orthorhombic nickel(II) sulfate (NiSO4) (space group Cmcm), temperature: 300 | HSE06 hybrid DFT | share of the heat-carrying phonons' scattering that is by four-phonon collisions at 300 K by the Boltzmann equation in HSE06: 8.9 % | free path beyond which half of the heat is carried at 300 K by the Boltzmann equation in HSE06: 20.2 nm
double perovskite Ba2NiMoO6 (space group Fm-3m), temperature: 300 | HSE06 hybrid DFT | share of the heat-carrying phonons' scattering that is by four-phonon collisions at 300 K by the Boltzmann equation in HSE06: 8.0 % | free path beyond which half of the heat is carried at 300 K by the Boltzmann equation in HSE06: 29.3 nm
rhombohedral Sn3Te4 (space group R-3m) | HSE06+D3 | share of the heat-carrying phonons' scattering that is by four-phonon collisions at 300 K by the Boltzmann equation in HSE06: 8.1 % | free path beyond which half of the heat is carried at 300 K by the Boltzmann equation in HSE06: 18.8 nm | share of the lattice thermal conductivity in HSE06 at 300 K that is left in grains of 50 nm: 69.3 %
trigonal Ge2Te3 (space group P-31m), temperature: 300 | HSE06+D3 | share of the heat-carrying phonons' scattering that is by four-phonon collisions at 300 K by the Boltzmann equation in HSE06: 6.0 % | free path beyond which half of the heat is carried at 300 K by the Boltzmann equation in HSE06: 24.2 nm